## GaAl2N2P in P21, +3% uniaxial strain along [100]
PBEsol+D3 results
hole effective mass (harmonic mean over directions): 0.477 m0
elastic strain energy: 7.842 meV per atom
σ_uniaxial (tensile > 0): 6.385 GPa

## Nb2O5 in Pbam, orthorhombic, uniaxial strain ∥ [010]: +1%, transverse dimensions constant
revTPSS results
hole effective mass (harmonic mean over directions): 4.026 m0

## NbYO4 in P21, monoclinic, (001) in-plane biaxial strain of -1%
TPSS results
hole effective mass (harmonic mean over directions): 1.830 m0
elastic strain energy: 2.503 meV per atom
average in-plane normal stress (+ tensile, − compressive): -3.175 GPa

## InGaSb2 in Pmn21
LAK results
hole effective mass (harmonic mean over directions): 0.055 m0
measured: Ga0.5In0.5Sb (alloy, F-43m): hole mass = 0.37 m_e (polycrystal, 1.3e+20 carriers per cm³, 300 K, p-type, infrared reflectivity)

## SnGe2O6 in C2, +2.4% biaxial strain in the (001) plane
DFT-r2SCAN results
remark: doubtful
hole effective mass (harmonic mean over directions): 4.327 m0

## Ga3Sc2Y3N8 in Cm, monoclinic
DFT-r2SCAN results
remark: doubtful
hole effective mass (harmonic mean over directions): 2.447 m0

## TiO2 in P3121, trigonal, uniaxial strain ∥ [0001]: +1%, transverse dimensions constant
DFT-PBE results
remark: doubtful
hole effective mass (harmonic mean over directions): 1.702 m0
measured: unstrained TiO2 (anatase, I41/amd): hole mass = 0.8 m_e

## ordered Sc0.8In0.2N in R-3m, rhombohedral
DFT-PBEsol results
hole effective mass (harmonic mean over directions): 0.382 m0

## 8H-ZnS
DFT-r2SCAN results
hole effective mass (harmonic mean over directions): 0.440 m0
measured: ZnS (phase not stated): hole mass = 0.59 m_e

## Zn2SnCaO4 in C2/m, monoclinic
DFT (LDA) results
remark: doubtful
hole effective mass (harmonic mean over directions): 1.399 m0

## CsPbI3 in I4/mcm, +3.6% uniaxial strain along [100]
AM05 results
hole effective mass (harmonic mean over directions): 0.229 m0
elastic strain energy: 1.888 meV per atom
σ_uniaxial (tensile > 0): 0.351 GPa

## SnPbO2 in P4mm, tetragonal, uniaxial strain ∥ [110]: +1.5%, transverse dimensions constant
DFT (LDA) results
remark: doubtful
hole effective mass (harmonic mean over directions): 2.461 m0

## SnSi11 in Cm, monoclinic
GFN1-xTB (tight binding) results
hole effective mass (harmonic mean over directions): 0.256 m0
Voigt–Reuss–Hill shear modulus: 42.75 GPa
Young's modulus (Voigt–Reuss–Hill average): 109.4 GPa
Hill-averaged Poisson ratio: 0.279
Vickers hardness (empirical model): 6.456 GPa

## ordered CsPbCl1.5I1.5 in P-4m2, tetragonal
PBE+D3(BJ) results
hole effective mass (harmonic mean over directions): 0.224 m0

## Sc2Se2Te, two-dimensional crystal, +2.4% in-plane biaxial strain
DFT-PBEsol results
hole effective mass (harmonic mean over directions): 0.184 m0
elastic strain energy: 8.416 meV per atom
mean in-plane 2D stress (positive = tensile): 2.218 N/m

## ordered Sc0.5In0.5N in Pmn21, orthorhombic, uniaxially strained by +2.4% along [001]
DFT-PBEsol results
hole effective mass (harmonic mean over directions): 1.016 m0
elastic strain energy: 2.005 meV per atom
σ_uniaxial (tensile > 0): 1.907 GPa